First-principles data

When KNa2AuS2 [Pnnm] is calculated with SevenNet-l3i5 (machine-learned potential) (remark: doubtful: it relaxed to a cell whose proportions differ from the given one's by over 8%), the G_VRH is 6.98 GPa, the E_Hill is 18.72 GPa, the ν (Hill average) is 0.341, the aggregate compressional wave velocity V_P is 2.915 km s⁻¹, the transverse acoustic velocity v_T in polycrystalline form is 1.431 km s⁻¹ and the θ_D^el is 157.4 K.
We ran PBEsol on ZrHgSe2 [R-3m] and found that its bulk modulus K is 23 GPa.